Compound & Symmetry & Functional & States at the Fermi level per eV per atom of its element (Ta 5d) & States at the Fermi level per eV per atom of its element (Nb 4d) & States at the Fermi level per eV per atom of its element (Pd 4d) & States at the Fermi level per eV per atom of its element (Pt 5d) \\
\hline
TaNbPdPt & P4mm, no. 99 & r²SCAN & 0.58 & 0.87 & 0.15 & 0.14 \\